{"formula": "NaBa3RuO6", "sg": "R-3c", "case": "Co substituting for Ru, 1 in 4", "xc": "LDA", "remark": "not the ground state; doubtful: it includes the strain energy of another functional's geometry", "substitutional energy [eV]": 1.46}
{"formula": "Ir5Ge7", "sg": "I4mm", "case": "Ru_Ir (5-fold site), site fraction 1/15", "xc": "r²SCAN", "substitutional energy [eV]": 0.36}
{"formula": "TiO2(B)", "sg": "C2/m", "case": "Pd_Ti (5-fold site), site fraction 1/12", "xc": "HSE06", "substitutional energy [eV]": 9.67}
{"formula": "TaMo3S4Te4", "sg": "Pm", "case": "I_Te (site 3 of 4), site fraction 1/8", "xc": "r2SCAN+rVV10", "substitutional energy [eV]": -0.44}
{"formula": "tetragonal Cr2B", "case": "S_B, site fraction 1/8", "xc": "LDA", "remark": "doubtful: it includes the strain energy of another functional's geometry", "substitutional energy [eV]": 0.58}
{"formula": "SiSn", "sg": "Cm", "case": "Al_Sn (site 5 of 5), site fraction 1/15", "xc": "vdW-DF-C09", "remark": "doubtful: it includes the strain energy of another functional's geometry", "substitutional energy [eV]": 0.15}
{"formula": "ZnSnPSb", "sg": "I212121", "case": "C_P, site fraction 1/8", "xc": "PBEsol+D3", "remark": "doubtful: it includes the strain energy of another functional's geometry", "substitutional energy [eV]": 2.66}
{"formula": "MgZn2Te3", "sg": "P21", "case": "Au_Zn (site 1 of 2), site fraction 1/8", "xc": "r²SCAN", "substitutional energy [eV]": 1.72}